[r2SCAN+D3(BJ)] Y6SiC2I6 [#12]: C–neighbour distance averaged over the 6 closest atoms = 2.605 Å, Si–neighbour distance averaged over the 6 closest atoms = 2.821 Å